First-principles data

Compound & Space group & Method & Formation energy [eV/atom] \\
\hline
HfCuGa & P6$_{3}$/mmc & r²SCAN & -0.42 \\
Dy$_{5}$Tl$_{3}$ & I4/mcm & r²SCAN & -0.43 \\
BaSi$_{6}$N$_{8}$ & Imm2 & r²SCAN & -1.31 \\
MgBeSi2P4 & I-4 & r2SCAN+rVV10 & -0.43 \\
Hf2BBi & P63/mmc & r2SCAN+rVV10 & -0.59 \\
Ti$_{2}$VPd & Fm$\bar{3}$m & r²SCAN & -0.26 \\
CuCd2AlS4 & I-4 & HSE06 & -0.87 \\
ZnGaAsS & R3m & PBEsol & -0.53 \\
SrAu2SnS4 & I222 & r²SCAN & -0.82 \\
Ca$_{2}$Pd$_{2}$Sn & C2/c & r²SCAN & -0.82 \\
FePd$_{6}$Bi & Fm$\bar{3}$m & r²SCAN & -0.16 \\
YbCoO3 & Pnma & r²SCAN & -2.38 \\
Th$_{4}$SiS$_{3}$ & I4/mmm & r2SCAN+rVV10 & -1.77 \\
Mg$_{3}$ScO$_{4}$ & Pm$\bar{3}$m & r²SCAN & -2.85 \\
zircon-type GdVO$_{4}$ & - & HSE06 & -3.11 \\
Ho$_{5}$AsTe$_{5}$ & C2/m & r2SCAN+rVV10 & -1.68 \\